DFT results

* tetragonal La2Mg (space group I4/mmm): r2SCAN La-5d N(E_F) per eV per La atom 0.75, La-4f N(E_F) per eV per La atom 0.080
* tetragonal YbGa5 (space group I4/mmm): r2SCAN Yb-5d N(E_F) per eV per Yb atom 0.37, Yb-4f N(E_F) per eV per Yb atom 0.34, Ga-4s N(E_F) per eV per Ga atom 0.041, Ga-4p N(E_F) per eV per Ga atom 0.16
* monoclinic La2Co2Al (space group C2/c): r2SCAN La-5d N(E_F) per eV per La atom 0.53, La-4f N(E_F) per eV per La atom 0.075, Co-3d N(E_F) per eV per Co atom 0.70, Al-3p N(E_F) per eV per Al atom 0.48
* tetragonal CaCuZn6 (space group P4/mmm): r2SCAN Ca-3d N(E_F) per eV per Ca atom 0.57, Cu-3d N(E_F) per eV per Cu atom 0.065, Zn-3d N(E_F) per eV per Zn atom 0.007